First-principles data

[r2SCAN+rVV10] ReKBr6 [C2/c]: states at the Fermi level per eV per atom of its element (Re 5d) = 1.19, states at the Fermi level per eV per atom of its element (Br 4p) = 0.26
[r²SCAN] Al7CuCa2 [P-4m2]: states at the Fermi level per eV per atom of its element (Ca 3d) = 0.27, states at the Fermi level per eV per atom of its element (Cu 3d) = 0.074, states at the Fermi level per eV per atom of its element (Al 3p) = 0.19